bare cubic TaN(100), distorted, reaction HfCp2Cl2 → Hf(C5H5)Cl2* + C5H5* (HfCp2Cl2 = dichlorobis(cyclopentadienyl)hafnium), 1.54 nm² cell / r2SCAN+rVV10 (remark: a structure isn't fully relaxed; the ideal slab's distortion is peculiar to this cell; the saddle covers only part of the step) / Bader charge of the reacting Ta atom at the transition state: 1.93 e / Bader charge of the reacting N atom at the transition state: -1.69 e / Bader charge of the reacting Hf atom at the transition state: 1.93 e